With DFT (LDA), we obtain for the V$_{\mathrm{O}}^{×}$ defect (next to 1 Ge) in tetragonal Hf$_2$GeSiO$_8$ (I-4) (24-atom cell, from the pure elements) (remark: doubtful: it includes the strain energy of another functional's geometry) a formation energy of 4.47 eV.
With DFT-PBEsol, we obtain for the (100) surface plane of orthorhombic HZO (HfZrO$_4$) (Cmmm) (3.4 Å film) a surface energy of 2.12 J/m2.
Calculations on tetragonal AlGa$_2$Sb$_3$ (I-4m2) with GLLB-SC yield a calculated band gap of 0.76 eV.
Calculations on a two-dimensional (2D) nanosheet of monoclinic SnSSe (P2$_1$/m) (1 layer) with PBE+D3(BJ) yield an ionization potential of 6.12 eV.
Calculations on the (10-11) surface plane of rhombohedral carbon (C) (R-3) (13.4 Å film, hydrogen-capped) with DFT-PBEsol yield a calculated band gap of 2.81 eV. In experiments on bulk C (phase not stated), the band gap is 5.47 eV (indirect).
With MACE-MPA-0 (machine-learned potential), we obtain for the (110) surface of HfZrZn (I4mm) (9.1 Å film) a surface energy of 1.62 J/m2.
Calculations on a neutral Ga interstitial in In3GaSe4 (P3m1) (32-atom cell) with PBE+D3(BJ) yield a largest shift of a host atom of 0.206 Å.
Calculations on rhombohedral AlInO$_3$ (R3m) with HSEsol yield a calculated smallest direct gap of 3.790 eV.
With LAK, we obtain for a two-dimensional (2D) nanosheet of orthorhombic MoWO$_6$ (Amm2) (2 layers) (remark: doubtful: the gap is so narrow that the bands may be crossed or inverted) a calculated smallest direct gap of 0.898 eV.
With DFT-PBE, we obtain for the V$_{\mathrm{Ni}}^{×}$ defect in tetragonal NiFeN (P4/mmm) (24-atom cell) a density of states within about 0.4 eV of the Fermi level of 0.919 states/eV per atom, a spin polarisation near the Fermi level of -31.63 %, a net spin moment of the cell of 19.73 μB and a largest spin moment on one atom of 2.293 μB.
With DFT (r2SCAN), we obtain for the (110) surface of TiAg (P4/nmm) (8.0 Å film) (remark: doubtful: it includes the strain energy of another functional's geometry) a surface energy of 1.80 J/m2.
With DFT (r2SCAN), we obtain for the Sb$_{\mathrm{As}}^{×}$ defect (site 1 of 2) in trigonal In$_4$PAs$_2$Sb (P3m1) (32-atom cell, from the pure elements) a formation energy of 0.47 eV.
Calculations on cubic VTa (Pm-3m) with DFT-PBEsol yield a density of states within about 0.4 eV of the Fermi level of 1.521 states/eV per atom, a Drude plasma energy (mean over directions) of 8.386 eV, a resistivity times mean free path, ρλ (mean over directions) of 3.777 10⁻¹⁶ Ω m² and an energy of mixing from V and Ta in the Im-3m structure of 25.18 meV/atom.
Calculations on the (11-20) surface plane of rhombohedral lanthanum aluminate (10.7 Å film) with DFT-PBEsol yield a calculated band gap of 3.74 eV. When bulk LaAlO3 (perovskite, R-3c) is measured, the band gap is 5.6 eV.
With MACE-MPA-0 (machine-learned potential), we obtain for trigonal NbSi$_2$C$_3$ (P3m1) a volume of 11.9 Å³/atom.
Calculations on vanadium substituting for Cr in A15 Cr$_3$Ge (8.33% V) with DFT-PBEsol yield a lattice constant a of 4.541 Å, a mean distance from the doped site to its 14 nearest neighbours of 2.643 Å and a change in volume per atom of 0.810 %.
Calculations on a two-dimensional (2D) nanosheet of brucite-type H$_2$FeO$_2$ (3 layers) with rev-vdW-DF2 yield a work function of 2.10 eV.
Calculations on the (100) surface plane of B11 CuTi (7.7 Å film) with DFT-PBE yield a work function of 3.55 eV.
Calculations on the (010) surface plane of orthorhombic AlGa$_2$As$_3$ (Cmc2$_1$) (10.4 Å film) with PET-OMAD-S (machine-learned potential) yield a surface energy of 0.56 J/m2.
Calculations on the Ir$_{\mathrm{Ru}}$ defect in rhombohedral RuLaBa$_2$O$_6$ (R-3) (25% Ir) with DFT-PBE yield a largest spin moment on one atom of 1.864 μB.
With DFT-PBEsol, we obtain for the V$_{\mathrm{Al}}^{×}$ defect in cubic Al$_4$RhRu$_3$ (Im-3m) (32-atom cell) a density of states within about 0.4 eV of the Fermi level of 0.740 states/eV per atom.
Calculations on monoclinic Ti$_2$ZrHfO$_8$ (P2) with HSE06+D3(BJ)-ATM yield a calculated widest gap near the Fermi level of 4.396 eV and a calculated gap between filled and empty levels of 4.396 eV.
Calculations on ScIn2GaO6 (R3) with PBE0 (remark: doubtful: it includes the strain energy of another functional's geometry) yield an energy of mixing from ScIn3O6 and ScGa3O6 in the R3 structure of 18.00 meV/atom.
With PBE+D3(BJ), we obtain for As substituting for Te in TlGaSeTe (P-6m2) (1 in 8) a substitution energy of 0.77 eV.
With PBE+D3(BJ), we obtain for a two-dimensional (2D) nanosheet of rhombohedral antimony triiodide (2 layers) a mean distance to the nearest neighbour of 3.026 Å, a height between the outermost atoms of 10.44 Å and a mean spacing of the layers of 6.867 Å.
With DFT-PBE, we obtain for Cs4PF (Pmn21) (remark: doubtful: it includes the strain energy of another functional's geometry) a formation energy of -0.94 eV/atom.
Calculations on rhombohedral Ga$_3$TiO$_6$ (R3) with DFT (r2SCAN) yield a magnetic moment of 0.10 μB/atom.
Calculations on the (010) surface plane of monoclinic GeCSi$_6$ (Cm) (5.6 Å film) with DFT-PBE yield a work function of 4.82 eV.
With HSE06@PBE, we obtain for the (11-20) surface plane of rhombohedral AlGaO$_3$ (R-3) (7.4 Å film) an ionization potential of 8.39 eV.
With optB88-vdW, we obtain for the As$_{\mathrm{Ge}}$ defect in tetragonal Pd$_2$SrGe$_2$ (I4/mmm) (1 in 10) a density of states within about 0.4 eV of the Fermi level of 0.539 states/eV per atom.
With hybrid DFT (HSE06), we obtain for the (001) surface plane of monoclinic GeSiO$_4$ (P2$_1$/c) (9.4 Å film) an electron affinity of 4.12 eV.
With DFT (LDA), we obtain for the (001) surface of MgAl (Fd-3m) (8.5 Å film) (remark: doubtful) a density of states within about 0.2 eV of the Fermi level of 0.589 states/eV per atom.